{"formula": "adsorbate-free wurtzite-type ZnO(10-10)", "case": "etch step CH3F(g) → CH3 (on 1 O) + F (on 2 Zn) (CH3F breaking its C-F bond), 1.34 nm² surface cell", "xc": "r2SCAN+rVV10", "fluorine–carbon separation in the transition state for the bond that breaks [Å]": 2.04, "transition-state imaginary frequency ν‡ (lower limit) [1/cm]": 537}
{"formula": "alpha-quartz SiO2", "sg": "P3_221", "case": "As on the Si site neighboring C on the O site, charge 0, spin 1/2, about C1 symmetry, nucleus: Si with 3 O at 1.60 to 1.63 Å and 1 C at 1.85 Å, 1.85 Å from the atom with the most spin", "xc": "HSE06 hybrid DFT", "remark": "the isotropic part lacks core polarization", "isotropic HFCC of ²⁹Si [MHz]": 48.1, "²⁹Si anisotropic HFCC A_aniso (A∥ = A_iso + 2A_aniso) [MHz]": -2.07}
{"formula": "neutral Sb atom interacting with a neutral Pt atom in vacuum", "case": "lowest state found, head-on (180° c.m. scattering), c.m. energies", "xc": "scalar-relativistic r2SCAN", "remark": "not checked against measurements", "minimum internuclear distance at a collision energy of 300 eV [Å]": 1.015, "minimum internuclear distance at a collision energy of 1000 eV [Å]": 0.761, "minimum internuclear distance at a collision energy of 3000 eV [Å]": 0.561}
{"formula": "C15 TiCr2", "xc": "TASK", "remark": "not checked against measurements", "A_FS (sum of spin-up and spin-down) [Å⁻²]": 22.2, "Fermi velocity averaged over the Fermi surface [×10⁵ m/s]": 5.05, "density of states at the Fermi level [states/(eV atom)]": 0.399}
{"formula": "ZrN", "sg": "Fm-3m", "case": "Sn diffusion via vacancies, N sublattice, paired with V_N, rich limits at the elemental references or the onset of spontaneous vacancy formation, other compounds not considered", "xc": "optB86b-vdW on r2SCAN geometries", "remark": "the same calculation in r2SCAN missed its lab check; diffusion in real samples may be far faster", "Q with thermal equilibrium vacancies (Zr-rich limit) [eV]": 2.96, "Q with thermal equilibrium vacancies (N-rich limit) [eV]": 5.78}
{"formula": "clean molybdenum (110) surface", "case": "MoOCl4 adsorbed on a full inhibitor layer of butanethiol (bound by BuSH → C4H9S* + ½ H2; 5.9 per nm²), less one molecule per cell,, A = 1.54 nm², P = 10 Pa", "xc": "transition-state theory on optB88-vdW//r2SCAN+rVV10", "remark": "not checked against measurements; its electronic state is in doubt; the inhibitors move aside, over an unknown barrier; with estimated vibrations", "log10(θ) at adsorption-desorption equilibrium for the intact molecule, 400 °C, reactions ignored": 0.0}
{"formula": "HfZrO4", "sg": "Pc", "case": "C on the O site neighboring Si on the Hf site, polar orthorhombic phase, Hf and Zr in alternate (001) planes, charge +4, at a 4-fold site of O, C1 symmetry, local vibrational mode: the 3rd highest of 5, mainly a stretch of O-Si", "xc": "r2SCAN meta-GGA", "remark": "its lab check passed, but had no case like this", "ν_harm [1/cm]": 901, "harmonic frequency with the defect's ²⁸Si replaced by ³⁰Si [1/cm]": 891, "ω_harm (¹⁶O→¹⁸O, one O at 1.66 Å from defect Si) [1/cm]": 868}
{"formula": "a-InGaZnO4 obtained at a quenching rate of 3 K ps⁻¹", "case": "Zn atom (neighbours O at 1.93, 1.93, 2.04 and 2.05 Å; H at 1.74 Å; nearest metal In at 2.90 Å; 1.74 Å from the defect) at interstitial H (charge 0; as H on metal; nearest metals Zn at 1.7 Å, In at 2.4 Å, Ga at 2.5 Å, Ga at 2.6 Å and In at 3.0 Å)", "xc": "HSE06 on r2SCAN geometries", "remark": "a learned potential made the glass; this form is never the stable one in HSE06", "spin-up minus spin-down s-electron count in the atomic PAW sphere [electrons]": -0.013, "p-projected spin density integrated over the atomic PAW sphere [electrons]": 0.004, "d-orbital spin population in the atom's PAW sphere [electrons]": 0.065}
{"formula": "dissociation step CH2C(CH2)N(ad) → CH2CN(ad) + CH2(ad) on Ni/Si-terminated NiSi(111) precovered with 13.0 × 10¹⁴ Si atoms/cm²", "case": "surface cell area 1.16 nm²", "xc": "RPBE//rev-vdW-DF2", "remark": "not checked against measurements", "reaction energy with each species adsorbed separately [eV]": 0.19}
{"formula": "amorphous HfO2/amorphous In3GaZn2O8 heterostructure", "case": "model's 3 Zn atoms bonded to five O in the amorphous In3GaZn2O8 in a stack", "xc": "PBEsol on HSE06 geometries", "remark": "atoms' shifts narrowly missed their lab check; one small model of the interface", "average initial-state zinc 2p core-level binding energy shift with respect to the mean line position within the amorphous In3GaZn2O8 [eV]": -0.24, "lowest initial-state Zn 2p BE shift with respect to the average line position inside the a-In3GaZn2O8 [eV]": -0.28, "maximum initial-state Zn 2p core-level shift relative to the mean line inside the amorphous In3GaZn2O8 [eV]": -0.20}
{"formula": "2H-MoTe2", "sg": "P6_3/mmc", "case": "P at an interstitial site", "xc": "r2SCAN+rVV10", "Bader charge of the P atom in charge state +1 [e]": -0.44, "Bader charge of the P atom in charge state -1 [e]": -0.60}
{"formula": "clean (0001)-oriented α-Al2O3 surface", "case": "C atom (in C2H5Al; bonded to 2 H, C and Al) of reacted AlEt3 (split into C2H5Al (on O) and 2 × C2H5 (on Al)), 0.73 nm⁻² coverage", "xc": "r2SCAN ΔSCF on r2SCAN+rVV10 geometries", "remark": "its lab check passed, but had no case like this; other products may be lower", "C 1s core ionization energy (relative to the vacuum level of the surface with no adsorbate, calibrated using one experimental peak) [eV]": 288.08}
{"formula": "solid C10H32Si6 (SMILES C[SiH]1[Si](C)(C)[Si](C)(C)[SiH](C)[Si](C)(C)[Si]1(C)C)", "case": "crystalline molecular solid, P21/c symmetry, primitive-cell Z = 2", "xc": "rev-vdW-DF2", "density [g/cm^3]": 1.045, "unit-cell length along the unique axis [Å]": 15.669, "lowest optical phonon frequency at q = 0 [1/cm]": 32}
{"formula": "Si-doped tetragonal ZrO2 (P42/nmc) with 6.25% of the cation sites substituted", "case": "coherent with the (111) plane of the polar phase at -1% biaxial strain, in its own most stable orientation, one SQS supercell (Zr30Si2O64)", "xc": "DFT-LDA", "remark": "the same calculation in r2SCAN+rVV10 missed its lab check; functionals disagree widely", "direction-averaged clamped-strain static permittivity": 38.8, "static relative permittivity perpendicular to the film plane, strain held fixed, 4-fold axis inclined about 55° to the normal": 41.3, "minimum principal static dielectric constant (clamped, constant strain)": 21.0, "middle eigenvalue of the static dielectric tensor at fixed strain": 41.6, "maximum principal static dielectric constant, strain-clamped": 53.9}
{"formula": "Si", "case": "Sn substitutional neighboring C at an interstitial site, charge -1, spin 1/2, about Cs symmetry, nucleus: Si with 3 Si at 2.34 to 2.37 Å and 1 Sn at 2.63 Å, 5.78 Å from the atom with the most spin", "xc": "PBEsol on HSE06 geometries", "remark": "probably depends on the cell's size; the isotropic part lacks core polarization", "isotropic HFCC of ²⁹Si [MHz]": -72.9, "²⁹Si anisotropic HFCC A_aniso (A∥ = A_iso + 2A_aniso) [MHz]": -5.08}
{"formula": "rutile TiO2 supercell (8 formula units) containing 1 interstitial H plus 1 Al substituting for Ti", "case": "most stable configuration found, (101)-oriented film pseudomorphic on IrO2, P1 symmetry, axes of the ideal rutile cell", "xc": "DFT-LDA", "remark": "the same calculation in PBEsol on the r2SCAN+rVV10 structure missed its lab check; for one orientation of the dopants", "ε_∞ along a": 6.78, "b-axis optical permittivity": 6.48, "high-frequency relative permittivity parallel to the c axis": 7.62}
{"formula": "gaseous CHI3", "case": "name: triiodomethane", "xc": "binary-encounter-Bethe (BEB) theory on Hartree-Fock orbitals with an ωB97M-V threshold", "remark": "not checked against measurements", "electron-impact total ionization cross section (TICS) at 70 eV [Å²]": 17.2, "electron-impact total ionization cross section (TICS) at 100 eV [Å²]": 15.8, "electron-impact total ionization cross section (TICS) at 200 eV [Å²]": 11.5, "electron-impact total ionization cross section (TICS) at 500 eV [Å²]": 6.33, "electron-impact total ionization cross section (TICS) at 1000 eV [Å²]": 3.73}
{"formula": "surface-hydroxylated m-HfO2(-111) (2.3 OH_t and 2.3 OH_br per nm²)", "case": "O atom (in C8H13HfO; bonded to C and Hf, and to Hf of the surface) of the adsorbed product of the step O-H* + Hf(MeCp)2Me(OMe) → O-Hf(MeCp)Me(OMe)* + MeCpH, 0.76 nm⁻² coverage", "xc": "HSE06 ΔSCF on r2SCAN+rVV10 geometries", "remark": "not checked against measurements; the product may have lower forms", "core-level O 1s binding-energy shift (relative to O bonded to C and Hf in gaseous Hf(MeCp)2Me(OMe)) [eV]": 0.59}
{"formula": "transition-state structure for vapor-phase formation of MoO(CH3)Cl3 and SiCl(OSiH3)3 from MoOCl4 and Si(CH3)(OSiH3)3", "case": "singlet path; second reactant: a molecular model of a methyl; surface modeled: a low-k organosilicate", "xc": "ωB97X-D3(BJ)", "absolute frequency of the imaginary mode [1/cm]": 107, "Hirshfeld group charge Q of the atoms originating from the first reactant [e]": -0.13}
{"formula": "the reaction N2* → 2 N* on Si-terminated C49-TiSi2(021) (axes a < c < b)", "xc": "r2SCAN+rVV10//rev-vdW-DF2", "remark": "the same calculation in rev-vdW-DF2 missed its lab check", "intrinsic activation energy of the surface step, from the adsorbed reactant [eV]": 0.12, "transition-state level on the energy profile, with the gas-phase reactant as zero [eV]": -0.24}
{"formula": "polar orthorhombic (Pca21) HfO2 with C on 3.12% of the cation sites", "case": "zero stress, one Hf31CO64 SQS supercell, best unconstrained minimum-energy path found for switching 32 f.u.", "xc": "r2SCAN+rVV10", "remark": "not checked against measurements", "polarization reversal barrier [meV per formula unit]": 70.0}
{"formula": "a-In–Ga–Zn–O with cation ratio In:Ga:Zn = 2:1:1", "case": "In atom (bonded to 5 O at 2.07 to 2.40 Å), melt-quench model no. 1, without defects", "xc": "r2SCAN meta-GGA", "remark": "such values missed their lab check, which had only other elements; a learned potential made the glass", "C_Q(¹¹⁵In) [MHz]": 172, "electric-field-gradient (EFG) asymmetry η": 0.82}
{"formula": "monoclinic ZrO2", "sg": "P21/c", "case": "Re on Zr's site", "xc": "r2SCAN with HSE06 band edges", "remark": "spin-orbit coupling matters here, and is left out; less sure for a partly filled d or f shell; the host's gap may be too narrow", "ε(-/0) − E_v [eV]": 4.49, "E_c − ε(-/0) [eV]": 0.72}
{"formula": "Si-terminated bare CoSi2(111) surface (outermost trilayer Si-Co-Si)", "case": "C atom (bonded to 3 H and N; one of 6 alike) of intact adsorbed SiH(NMe2)3, 0.91 nm⁻² coverage", "xc": "PBEsol ΔSCF on r2SCAN+rVV10 geometries", "remark": "its lab check passed, but had no case like this; at best metastable, as a reacted form is lower; the hole is probably overscreened in this small cell", "E_B(C 1s) (E_F = 0, calibrated to one experimental line) [eV]": 286.05}
{"formula": "tetragonal P42/nmc HfO2 with Sr substituting 9.38% of the cation sites and charge-compensating vacancies on 4.69% of the O sites", "case": "zero stress, one Hf29Sr3O61 special quasirandom structure (SQS)", "xc": "r2SCAN meta-GGA", "remark": "the same calculation in r2SCAN+rVV10 missed its lab check; the tetragonal cell is distorted, and is tetragonal only on average", "direction-averaged clamped-strain static permittivity": 29.0, "minimum principal static dielectric constant (clamped, constant strain)": 23.0, "middle eigenvalue of the static dielectric tensor at fixed strain": 27.5, "maximum principal static dielectric constant, strain-clamped": 36.5}
{"formula": "beta-Si3N4", "sg": "P63/m", "case": "S on N's site, on the N site with 3 Si neighbours at a mean 1.73 Å, net spin 0 μB at charge +1 and 1 μB at charge 0", "xc": "DD-r2SCAN + one-dimensional multiphonon theory with HSE06 coupling", "remark": "one charge is never the lowest (negative U); one vibration describes it poorly; the carrier changes its orbital on the way; such values missed their lab check badly, and real capture can be far faster", "σ_p (direct multiphonon, 300 K, q = 0) [cm²]": 1.9e-23}
{"formula": "gaseous CoOCl⁻", "case": "quartet, anion of: chlorooxocobalt", "xc": "ωB97X-D3(BJ)", "Hirshfeld atomic charge of Co [e]": 0.02, "Hirshfeld atomic charge of O [e]": -0.58, "Hirshfeld atomic charge of Cl [e]": -0.44, "Hirshfeld ρ_s(Co)": 2.40, "Hirshfeld ρ_s(O)": 0.54, "Hirshfeld ρ_s(Cl)": 0.06}
{"formula": "electron-impact cracking of CBrI3 gas to CI3⁺ + Br + 2e⁻", "xc": "B2GP-PLYP-D3(BJ)//ωB97X-D3(BJ)", "remark": "this method's mean absolute error is over its lab check's limit", "thermochemical reaction threshold ΔE(0 K) [eV]": 9.55}
{"formula": "the gas-phase dissociative electron attachment e⁻ + Hacac → CH3C(CH)OH + CH3CO⁻", "case": "parent molecule: acetylacetone (enol)", "xc": "ωB97M-V//ωB97X-D3(BJ)", "remark": "not checked against measurements", "thermochemical reaction threshold ΔE(0 K) [eV]": 4.34}
{"formula": "bare TiN(100)", "case": "Al atom (bonded to 3 C, and to N of the surface) of intact adsorbed AlEt3, coverage 0.86 per nm²", "xc": "PBEsol ΔSCF on r2SCAN+rVV10 geometries", "remark": "not checked against measurements; the hole is probably overscreened in this small cell", "core-level Al 2p3/2 binding-energy shift (relative to Al bonded to 3 C in gaseous AlEt3, after adding the adsorbate-free surface's work function) [eV]": -2.76}
{"formula": "near-interface As dangling-bond trap with Al, Ga and In back bonds (one of each) for Al2O3 on As-terminated In0.5Ga0.5As(001)", "case": "in the In0.5Ga0.5As layer, 0.8 Å from its lower arsenic-terminated (001) boundary with Al2O3 (interface 2)", "xc": "HSE06 hybrid DFT", "remark": "one site in one model; the carrier is trapped on other atoms nearby", "net spin polarization N↑ − N↓ in charge state 0 [Bohr magnetons]": 1, "d(As–Ga), shortest bond of the As atom, q = 0 [Å]": 2.492, "net atomic charge on the As atom from IAO population analysis, charge state 0 [e]": -0.24, "maximum on-site spin moment from Hirshfeld partitioning, on As, charge state 0 [Bohr magnetons]": 0.45}
{"formula": "clean (110) surface of tungsten in comparison with amorphous HfO2 bearing 6.7 OH per square nanometer", "case": "initial uptake of tetrakis(dimethylamido)hafnium after the inhibitor benzaldehyde (100 Pa; a layer with a one-molecule gap in each cell wherever it stays), under 10 Pa of precursor", "xc": "transition-state theory on r2SCAN+rVV10 (no better than guessing on published processes)", "remark": "this method missed its lab check on sticking probabilities; first steps on ideal surfaces, not a film's selectivity; one patch of a glass that a learned potential made; this approach missed its lab check on selectivity; uptake on W(110) may be too high", "decadic logarithm of the uptake rate ratio r(W(110))/r(HfO2) at 150 °C": 0.0, "decadic logarithm of the uptake rate ratio r(W(110))/r(HfO2) at 250 °C": 0.0, "decadic logarithm of the uptake rate ratio r(W(110))/r(HfO2) at 350 °C": 0.0}